Computed values

## AuPt5 (P4/mmm), under 10 GPa pressure
HSE06 results
DOS near E_F (about ±0.2 eV): 0.652 states/eV per atom

## TaGaO4 (Cmmm)
PBEsol results
K_0: 206 GPa

## AlNiGe (F-43m), +2.4% [110] uniaxial strain
SevenNet-l3i5 (machine-learned potential) results
softest optical mode frequency at q = 0 (negative if unstable): 183.7 cm⁻¹

## cadmoselite (CdSe)
HSE06 results
calculated smallest direct gap: 1.635 eV
measured: band gap 1.8 eV (295 K)

## beta-HgS, (001) plane strained biaxially by +1%
r²SCAN results
strain-induced change in total energy: 0.557 meV/atom
average in-plane stress (tensile positive): 0.358 GPa

## TiZrHfS6 (Cm), +2.4% axial strain along [010] at fixed cross-section
rVV10 results
strain-induced change in total energy: 5.139 meV/atom
σ (uniaxial, tension positive): 3.066 GPa

## cuprite Cu2O, -1.5% [110] uniaxial strain
HSE06 results
calculated smallest direct gap: 2.047 eV
measured: unstrained Cu2O (Pn-3m): band gap 2.2 eV (0 K)

## SnPdSb2 (Cmmm)
r²SCAN results
formation energy: -0.1 eV per atom

## Al2Ga3Sb2As3 (Cm)
PBEsol results
VRH shear modulus G: 36.37 GPa
polycrystalline Young's modulus (Hill): 91.33 GPa
ω_max(Γ) of the simulation cell: 348.1 cm⁻¹
alloy formation enthalpy from the Cm parent compounds Al5Sb2As3 and Ga5Sb2As3: -5.356 meV/atom
Hill-averaged Poisson ratio: 0.256
Vickers hardness predicted by an empirical model: 5.492 GPa

## V4Ta2ZrHfGe4 (I4mm)
r²SCAN results
remark: without LO-TO splitting
ω_max(Γ): 329 cm⁻¹

## CdNa2Cl4 (Cmmm)
r²SCAN results
atomic volume: 25 Å³ per atom

## Pt2Ru4WTa (C2/m)
PBEsol results
K_0: 323 GPa

## AlLaF6 (Fm-3m)
PBEsol results
formation energy: -3.8 eV per atom

## ZrTiSe4Br4 (C2)
r2SCAN+D3(BJ) results
softest optical mode frequency at q = 0 (negative if unstable): 56.40 cm⁻¹

## Os2TiGe (Fm-3m)
rSCAN results
calculated E_g: 0.0 eV

## SnSc2MgO6 (R3), under 4 GPa pressure
r²SCAN results
unit cell dimension a: 5.262 Å
lattice constant c: 14.06 Å
mass density: 4.860 g/cm3
average nearest-neighbor distance: 2.035 Å
minimum first-shell coordination distance d_min of O: 2.025 Å
maximum first-shell O–neighbour separation r_max: 2.202 Å